First-principles data

PBE predicts that sodium titanium manganese hydride (NaTiMnH6) (space group F-43m, cubic) has a calculated density of 3.42 g/cm3, a formation energy ΔEcp relative to the most competing phases of 54 meV atom⁻¹ and an atomisation energy per atom of 2.82 eV/atom. r2SCAN predicts that strontium nickel oxide (SrNi3O6) (space group P2/m, monoclinic) has a calculated density of 4.84 g/cm3 and an atomisation energy per atom of 4.76 eV/atom. r2SCAN predicts that lithium samarium oxide (LiSmO2) (space group Pnma, orthorhombic) has an average volume per atom of 11.9 Å³/atom. r2SCAN predicts that WReB (space group Fmmm) has a modulus of rigidity of 173.9 GPa and an E of 452 GPa. r2SCAN predicts that the Ba-Mn-Bi compound Ba2MnBi2 (space group Ibam, orthorhombic) has an enthalpy of formation of -0.92 eV/atom. PBEsol gives Y4Pd3 (space group I-43d) a net magnetization of 0.00 μB/atom. HSE06 gives sodium gold fluoride (NaAuF6) (space group R-3, rhombohedral) a calculated E_gap of 4.68 eV. r2SCAN predicts that gadolinium platinum silicide (GdPtSi2) (space group Cmcm, orthorhombic) has an average volume per atom of 18.3 Å³/atom. r2SCAN+rVV10 predicts that K2PdBr3F3 (space group Fmm2, orthorhombic) has a net magnetization of 0.00 μB/atom. r2SCAN+U+rVV10 gives lead molybdenum chloride (PbMoCl6) (space group C2, monoclinic) a net magnetization of 0.25 μB/atom. r2SCAN predicts that the Fe-V-Al compound Fe2VAl (space group I4/mmm, tetragonal) has a net magnetization of 0.00 μB/atom. PBE predicts that lanthanum rhodium telluride (LaRhTe) (space group F-43m, cubic) has a calculated density of 7.94 g/cm3 and an atomisation energy per atom of 5.25 eV/atom. HSE06 gives lithium tantalum sulfide (Li3TaS4) (space group I-42m, tetragonal) a net magnetization of 0.00 μB/atom. r2SCAN gives sodium aluminum fluoride (Na5Al4F17) (space group Imm2, orthorhombic) an enthalpy of formation of -3.55 eV/atom. r2SCAN gives scandium ruthenium silicide (Sc3Ru2Si3) (space group Cmcm, orthorhombic) a net magnetization of 0.00 μB/atom. LDA predicts that thorium platinum germanide (ThPtGe) (space group P6_3mc, hexagonal) (compare: mixture) has a DFT-LDA atomic volume of 20.78 Å³/atom and an E_f (LDA) of -1.114 eV/atom.